## Cd8SeTe7 [Pmm2]
mBJ results
calculated Eg: 1.6 eV

## LaYSn₂ [Pm]
DFT (LDA) results
calculated Eg: 0.0 eV